With DFT (r2SCAN), we obtain for the (110) surface of chalcopyrite AgInSe2 in I-42d (10.7 Å film) an electron affinity χ of 4.6 eV. With PW91, we obtain for Zr replacing Hf in Hf2Au in I4/mmm (-0.75% (001) epitaxial strain, dopant fraction 1/18) a density of states within about 0.4 eV of the Fermi energy of 0.497 states/eV per atom. Calculations on FeNiB2 in Amm2 with DFT-LDA yield a lattice parameter a of 2.999 Å, a length of lattice vector b of 2.803 Å, a unit cell dimension c of 7.171 Å, a theoretical density of 7.502 g/cm^3, a mean NN distance of 1.937 Å and a smallest interatomic separation of 1.824 Å. Calculations on Ge3Sn3N8 in P-6 with PET-MAD-S 1.6 (machine-learned potential) yield a modulus of rigidity (Hill average) of 54.04 GPa, a Young's modulus E in the Hill approximation of 139.7 GPa, an elastic stiffness c11 of 174.9 GPa, an elastic stiffness c12 of 90.03 GPa, an elastic stiffness c13 of 48.81 GPa and an elastic stiffness c33 of 294.8 GPa. Calculations on Pb replacing Al (site 2 of 3) in GaAl3N4 in Cm (biaxial ε∥ = +2.4% in (001) ∥ {10-11}_hex of the parent lattice, 8.33% Pb-doped) with DFT (PBEsol) yield a lattice parameter a of 11.56 Å, a length of lattice vector b of 3.205 Å, a unit cell dimension c of 5.457 Å, an average bond length at the dopant site (4 nearest neighbors) of 2.225 Å and a volumetric strain based on volume per atom of 2.068 %. With rev-vdW-DF2, we obtain for a sheet of Tl2O in R-3m (4 layers) an energy of cleavage of 0.3 J m-2. With DFT (PBE), we obtain for the (11-20) facet of B2NP in R3m (8.7-Å-thick slab) (remark: doubtful: it includes the strain energy of another functional's geometry) a surface formation energy of 0.4 J m-2. Calculations on Cd2HgZn2S5 in R3m with HSE03 yield a computed smallest valence-to-conduction band gap at the same k-point of 1.451 eV. Calculations on Pt replacing Fe in FeCo2 in P-3m1 (dopant: Pt, 11.1%) with DFT (PBEsol) yield a lattice parameter a of 2.493 Å, a unit cell dimension c of 6.128 Å, an average bond length at the dopant site (12 nearest neighbors) of 2.534 Å and a volumetric strain based on volume per atom of 2.107 %. Calculations on ZnCdIn4O8 in F-43m with DFT (PBE) yield a theoretical density of 6.584 g/cm^3, a mean NN distance of 2.152 Å, a lattice parameter a of 9.173 Å, an average bond length from Cd to its 4 closest atoms of 2.189 Å and an average bond length from Zn to its 4 closest atoms of 2.093 Å. With HSE06@PBE, we obtain for a (110) film of GaSb (about 9 Å thick, with P for the outermost Sb) a computed VBM–CBM gap of 0.8 eV. With DFT (PBEsol), we obtain for GaAl2N3 in Cmc21 a lattice parameter a of 9.401 Å, a length of lattice vector b of 5.426 Å and a unit cell dimension c of 5.062 Å. Calculations on a nanosheet of WSSe in R3m (2 ML) with PBE+rVV10L yield a directional harmonic mean hole mass ⟨1/mh*⟩⁻¹ of 0.979 mₑ. With PET-MAD-S 1.6 (machine-learned potential), we obtain for K4BrCl3 in Pm-3m a mixing energy relative to KCl and KBr in the Fm-3m structure of 9.047 meV per atom. With DFT (PBEsol), we obtain for a neutral O vacancy (5-fold site) in LaYAl2O6 in R32 (pure-element reservoirs, 40-atom supercell) (remark: doubtful: it includes the strain energy of another functional's geometry) an E_form of 6.6 eV. With PW91, we obtain for a neutral Ti vacancy in O3-NaTiO2 (28-site supercell) a density of states within about 0.4 eV of the Fermi energy of 0.275 states/eV per atom, a spin polarization near the Fermi level of 50.14 % and a maximum local spin moment of 0.404 Bohr magnetons. Calculations on a nanosheet of WMoTe2S2 with rSCAN yield an electron work function of 5.0 eV. Calculations on Ga substituting for Si (next to 4 Ge) in SiGe in Amm2 (under -1.2% of biaxial strain in the (100) plane ({110} on the underlying cubic axes), 1 in 16) with GFN1-xTB (tight binding) yield a computed highest occupied to lowest unoccupied eigenvalue gap of 0.000 eV. Calculations on the (10-10) facet of Ta2N in P-3m1 (13.4-Å-thick slab) with DFT (r2SCAN) (remark: doubtful: it includes the strain energy of another functional's geometry) yield a surface formation energy of 3.2 J m-2. With PET-OMat-S (machine-learned potential), we obtain for a neutral Mg vacancy (site 1 of 2) in Mg4ZnS5 in C2/m (30-atom cell, from the pure elements) an E_form of 5.0 eV. Calculations on a neutral Pt vacancy (site 3 of 3) in TaPt3SSe7 in P3m1 (36-site supercell) with DFT (PBE) yield a density of states within about 0.4 eV of the Fermi energy of 0.471 states/eV per atom. Calculations on the (100) surface of PNbS4 in I-4 (8.4 Å film) with hybrid DFT (HSE06) (remark: doubtful: the cells may differ in a second way, such as a distortion that only some of them made, so their differences needn't come from the stated change) yield an electron affinity χ of 5.2 eV. With rev-vdW-DF2, we obtain for the (100) surface of LiSiNO in Pca21 (13.0 Å film) a computed VBM–CBM gap of 3.6 eV. With DFT (PBE), we obtain for CoPdSi2 in P21 a V/N of 13 Å³/atom.